Compound & Case & Theory & Remark & Ionisation constant pKa at 25 °C & ΔG°_rxn(25 °C) [kJ/mol] \\
\hline
solution-phase equilibrium [La(C$_{3}$H$_{2}$O$_{4}$)(H$_{2}$O)$_{8}$]⁺ ⇄ [La(C$_{3}$H$_{2}$O$_{4}$)(OH)(H$_{2}$O)$_{6}$] + H⁺ + H$_{2}$O (solvent: water) & ligand, in any protonation state: malonate & ωB97M-V/SMD//B3LYP-D4 with 12 explicit outer waters & this method missed its lab check; the method's mean absolute error on like measurements is 1.6 log units & 12.6 & 71.7 \\